First-principles data

With r2SCAN+rVV10, we obtain for Cu₂SiTe₃ (No. 44) a mean surface energy of the equilibrium morphology of 0.499 J/m², a Wulff area fraction of the main facet family of 21 %, a flatness of the Wulff polyhedron of 1.05, an equilibrium crystal shape (ECS) elongation of 1.04, a sphericity of the equilibrium crystal shape of 0.94 and a formation energy ΔEf for a 5 nm crystallite of 0.014 eV/atom.
In the lab, ZrO2 (monoclinic, P21/c) shows a mean surface energy of 1.9 J/m² (surface enthalpy, derived from experimental data). With r2SCAN, we obtain for ZrO₂ (No. 60) a mean surface energy of the equilibrium morphology of 1.392 J/m², a flatness of the Wulff polyhedron of 1.06, an equilibrium crystal shape (ECS) elongation of 1.04, a sphericity of the equilibrium crystal shape of 0.96 and a formation energy ΔEf for a 5 nm crystallite of -3.565 eV/atom.
With r2SCAN, we obtain for Fe₂Pd₅ (No. 139) a mean surface energy of the equilibrium morphology of 1.655 J/m², a Wulff area fraction of the main facet family of 45 %, a flatness of the Wulff polyhedron of 1.19, an equilibrium crystal shape (ECS) elongation of 1, a sphericity of the equilibrium crystal shape of 0.94 and a formation energy ΔEf for a 5 nm crystallite of 0.040 eV/atom.
With r2SCAN, we obtain for V₃C (No. 20) a mean surface energy of the equilibrium morphology of 2.98 J/m², a Wulff area fraction of the main facet family of 29 %, a flatness of the Wulff polyhedron of 1.04, an equilibrium crystal shape (ECS) elongation of 1.04, a sphericity of the equilibrium crystal shape of 0.97 and a formation energy ΔEf for a 5 nm crystallite of -0.086 eV/atom.
With r2SCAN, we obtain for BaIrO₃ (No. 63) a mean surface energy of the equilibrium morphology of 0.915 J/m², a Wulff area fraction of the main facet family of 48 %, a flatness of the Wulff polyhedron of 1.02, an equilibrium crystal shape (ECS) elongation of 1.14, a sphericity of the equilibrium crystal shape of 0.93 and a formation energy ΔEf for a 5 nm crystallite of -1.685 eV/atom.
With r2SCAN, we obtain for Mn₂Co₃Si (No. 164) a mean surface energy of the equilibrium morphology of 2.496 J/m², a flatness of the Wulff polyhedron of 1.02, an equilibrium crystal shape (ECS) elongation of 1, a sphericity of the equilibrium crystal shape of 0.96 and a formation energy ΔEf for a 5 nm crystallite of -0.150 eV/atom.
With r2SCAN, we obtain for Fe₂Pt (No. 139) a mean surface energy of the equilibrium morphology of 1.93 J/m², a flatness of the Wulff polyhedron of 1, an equilibrium crystal shape (ECS) elongation of 1.061, a sphericity of the equilibrium crystal shape of 0.94 and a formation energy ΔEf for a 5 nm crystallite of 0.004 eV/atom.
Calculations on NiFeGaO₄ (No. 91) with r2SCAN yield a mean surface energy of the equilibrium morphology of 1.565 J/m², a Wulff area fraction of the main facet family of 35 %, a flatness of the Wulff polyhedron of 1.01, an equilibrium crystal shape (ECS) elongation of 1, a sphericity of the equilibrium crystal shape of 0.94 and a formation energy ΔEf for a 5 nm crystallite of -1.559 eV/atom.
With r2SCAN, we obtain for Zr₂Co₂Zn (No. 127) a mean surface energy of the equilibrium morphology of 1.81 J/m², a Wulff area fraction of the main facet family of 40 %, a flatness of the Wulff polyhedron of 1, an equilibrium crystal shape (ECS) elongation of 1, a sphericity of the equilibrium crystal shape of 0.96 and a formation energy ΔEf for a 5 nm crystallite of -0.001 eV/atom.
With r2SCAN+rVV10, we obtain for Y₂Ni₄GaGe₃ (No. 99) a mean surface energy of the equilibrium morphology of 1.61 J/m², a flatness of the Wulff polyhedron of 1.343, an equilibrium crystal shape (ECS) elongation of 1, a sphericity of the equilibrium crystal shape of 0.93 and a formation energy ΔEf for a 5 nm crystallite of -0.495 eV/atom.
Calculations on Nb3Ge2 (P4/mbm) with r2SCAN+rVV10 yield a mean surface energy of the equilibrium morphology of 2.067 J/m², a Wulff area fraction of the main facet family of 52 %, a flatness of the Wulff polyhedron of 1, an equilibrium crystal shape (ECS) elongation of 1, a sphericity of the equilibrium crystal shape of 0.95 and a formation energy ΔEf for a 5 nm crystallite of -0.250 eV/atom.